DFT results

r²SCAN+SOC run on Nb₃SeBr₄Cl₃ in P3m1 finished: r2SCAN gap with the coupling = 0.98 eV
r²SCAN run on NiRhPt in I4mm finished: volume = 13.4 Å³ per atom
r²SCAN run on CaPdGa₅ in P4/mmm finished: absorption of a small sphere in water (400 to 700 nm) = 13 μm²/μm³, absorption of a small sphere in water (700 to 1350 nm) = 3.2 μm²/μm³
HSE run on Ag₂PbO₂ in C2/c finished: computed band gap = 2.25 eV
r²SCAN run on Sr₃NpZr₂N₆ in C2/m finished: net moment = 0.00 μB per atom
r²SCAN+rVV10 run on CsK₂OsBr₈ in P2/m finished: volume = 31.4 Å³ per atom
r²SCAN run on Fe2NiPdN in P4/mmm finished: interband ε2 (3 eV) = 12, interband ε2 (5 eV) = 9.9
r²SCAN run on Sc4Co2IrCu in R-3m, 193Ir Mössbauer spectrum finished: isomer shift against Ir metal (Ir) = 2.02 mm/s